{"formula": "LiScMg2Cr4Si4", "sg": "#129", "xc": "r2SCAN meta-GGA", "formation energy from the elements [eV atom⁻¹]": -0.22}
{"formula": "Ge3WN4", "sg": "#2", "xc": "r2SCAN meta-GGA", "average volume per atom [Å3/atom]": 14.3}
{"formula": "InZr3N5", "sg": "#186", "xc": "r2SCAN meta-GGA", "calculated lowest direct bandgap [eV]": 0.76}
{"formula": "TaMoCrC", "sg": "#129", "xc": "r2SCAN meta-GGA", "average volume per atom [Å3/atom]": 13.1}
{"formula": "Mg3Al3N5", "sg": "#10", "xc": "HSE06 hybrid DFT", "net spin moment [μ_B/atom]": 0.00}
{"formula": "Cu2Th2O7", "sg": "#227", "xc": "r²SCAN+U, by a search for non-collinear orders", "total magnetization from a noncollinear calculation [μB per formula unit]": 0.00}
{"formula": "ThVO3N", "sg": "C2/m", "case": "(010) surface", "xc": "r2SCAN meta-GGA", "ionization potential (IP) [eV]": 6.25}
{"formula": "LuMgTiH7", "sg": "P-1", "xc": "r²SCAN+rVV10", "net spin moment [μ_B/atom]": 0.00}
{"formula": "FrDy2AlO5", "sg": "#187", "xc": "r2SCAN meta-GGA", "formation energy from the elements [eV atom⁻¹]": -3.13}
{"formula": "Ir2WO7", "sg": "#2", "xc": "r²SCAN+rVV10", "remark": "the magnetic order is undecided", "maximum on-site magnetic moment [μ_B]": 0.25, "saturation magnetic polarisation Js [T]": 0.09, "abs((N_↑ − N_↓)/(N_↑ + N_↓)) at EF [%]": 30, "energetic preference for ferromagnetism over the lowest-lying alternative ordering [meV per magnetic atom]": 0.0}
{"formula": "BaHg2(AsO4)2(10-1) surface", "sg": "#2", "xc": "r2SCAN meta-GGA", "γ_surf [J m⁻²]": 0.60}
{"formula": "VCrGaN", "sg": "#186", "case": "double counting: following, bands: pbesol, kelvin: 600", "xc": "PBEsol+DMFT at 600 K", "magnetic-ion character at the poorer band edge in DMFT, set to 0 if gapless or if a wide band determines the gap [%]": 0.00}